Simulation summary

β-TiBr3 (P63/mcm), at 1 GPa by DFT-LDA → computed energy band gap 0.00 eV